Simulation summary

cobalt monosilicide (#123) by DFT (PBEsol) -> ΔEf -0.51 eV atom⁻¹; vs experiment: CoSi (FeSi type, P213): formation enthalpy = -24 kcal/mol
O-form phosphorus pentoxide by SevenNet-l3i5+D3(BJ) (machine-learned potential) -> ΔEf -1.98 eV atom⁻¹; vs experiment: formation enthalpy = -3096 kJ/mol for P4O10 (orthorhombic, 298 K)
zinc phosphide (#224) by DFT-LDA (remark: doubtful: it includes the strain energy of another functional's geometry) -> ΔEf 0.03 eV atom⁻¹; vs experiment: Zn3P2 (P42/nmc): formation enthalpy = -0.32969 eV/atom (298 K)
SrCaNb₂O₆ (strontium calcium niobium oxide) (#123) by PW91 (remark: doubtful: it includes the strain energy of another functional's geometry) -> ΔEf -2.91 eV atom⁻¹
C₃NNb₄ (#221) by DFT (PBEsol) -> ΔEf -0.85 eV atom⁻¹
MAX-phase CGeTi₂ by r2SCAN meta-GGA (remark: doubtful: it includes the strain energy of another functional's geometry) -> ΔEf -0.91 eV atom⁻¹
Cd₃SSe₃Zn (#160) by revTPSS (remark: doubtful: it includes the strain energy of another functional's geometry) -> ΔEf -0.56 eV atom⁻¹
lithium sulfide (#224) by DFT (PBEsol) -> ΔEf -1.00 eV atom⁻¹; vs experiment: Li2S (Fm-3m): formation enthalpy = -441.4 kJ/mol (298.15 K)
KScSn₂O₆ (potassium scandium tin oxide) (#38) by DFT (PBE) -> ΔEf -1.93 eV atom⁻¹
TlInP₂ (thallium indium phosphide) (#123) by DFT (PBEsol) -> ΔEf 0.20 eV atom⁻¹
NbWSe₄ (niobium tungsten selenide) (#187) by vdW-DF-cx (remark: doubtful: it includes the strain energy of another functional's geometry) -> ΔEf -0.73 eV atom⁻¹
Sn4SSe7 (Pm) by PBE+D3(BJ) -> ΔEf -0.23 eV atom⁻¹
Pb7Se6Te (C2/m) by PET-OMat-S (machine-learned potential) -> ΔEf -0.54 eV atom⁻¹
Sr₂TiZrO₆ (strontium titanium zirconium oxide) (#123) by DFT (PBEsol) (remark: doubtful: it includes the strain energy of another functional's geometry) -> ΔEf -3.28 eV atom⁻¹
CaMgS₂ (calcium magnesium sulfide) (#74) by DFT (PBEsol) -> ΔEf -1.82 eV atom⁻¹
Cs₂LiScCl₆ (cesium lithium scandium chloride) (#166) by r2SCAN meta-GGA -> ΔEf -2.38 eV atom⁻¹